Simulation summary

| Formula | Symmetry | System | Method | Theoretical electronic gap between occupied and empty levels [eV] |
|---|---|---|---|---|
| SrYCuSeTe2 | Cmcm | Ni substituting for Cu, 1 in 6 | BEEF-vdW | 0.000 |